First-principles data

* diffusion of the interstitial O along the coincidence interface of tetragonal MoSi2(110) with β-Si3N4(0001), 3:1 surface unit cells, twist angle 29.9°, in-plane strain in Si3N4 of 3.1% and 2.8%: RPBE (remark: the same calculation in r2SCAN missed its lab check; an idealized interface; some host atoms leave their sites in the lowest form) energy of the defect at the boundary minus that of the same defect in bulk MoSi2 -3.55 eV
* Mg on Ga's site near the interface of Al2O3 on GaN(0001), 6.2 Å into the GaN from interface 1, the Ga face, (0001), of GaN against Al2O3: HISS (remark: one site in one model; the same calculation in HSE06 missed its lab check) 0/-1 trap level above the GaN valence band edge 0.43 eV
* amorphous In-Ga-Zn oxide (In:Ga:Zn = 3:1:2), O atom (bonded to 3 In and 1 Zn; 2.72 Å from the defect) at interstitial H (charge -1; as H on metal; nearest metals In at 1.9 Å, In at 2.0 Å, Zn at 2.3 Å, Zn at 2.8 Å and In at 3.2 Å): HSE06 on r2SCAN geometries (remark: such values missed their lab check; a learned potential made the glass; usually not the lowest form at this charge) ¹⁷O NMR quadrupolar coupling parameter C_Q 3.98 MHz
* 2H-WSe2 [P6_3/mmc, #194], chlorine-vacancy pair (Cl_Se–V_Se), C_3v-symmetric center with charge +1, 2H host at measured lattice parameters: GGA-PBEsol mean Cl–W distance (defect Cl to 3 W neighbours) 2.407 Å